methylated amorphous SiO2 (a model of SiOCH), with 2.8 Si-CH3 and 1.4 OH per nm², reaction O-H* + RuCpEt(CO)2 → O-RuEt(CO)2* + CpH (RuCpEt(CO)2 = dicarbonyl(cyclopentadienyl)(ethyl)ruthenium) at a full inhibitor layer of (dimethylamino)trimethylsilane (bound by SiMe3(NMe2) + H* → SiC3H9* + C2H7N; 0.7 per nm²), 1.45 nm² cell, gas at 10 Pa by transition-state theory on optB88-vdW//r2SCAN+rVV10 (remark: not checked against measurements; one patch of a glass that a learned potential made; the slab may have a lower form; with estimated vibrations) => log10 of the net rate per site in s⁻¹ at 150 °C, for this reaction in the absence of competing ones -10.9, log10 of the net rate per site in s⁻¹ at 250 °C, for this reaction in the absence of competing ones -8.5, log10 of the net rate per site in s⁻¹ at 350 °C, for this reaction in the absence of competing ones -7.3